Computed values

formula & symmetry & functional & remark & result \\
\hline
GaNb$_{2}$P & R-3m, #166 & BLYP & without LO-TO splitting & highest zone-center phonon 380 cm-1 \\
AlTlP2 & I-42d & HSE06 hybrid DFT & - & volume 23.5 Å³/atom \\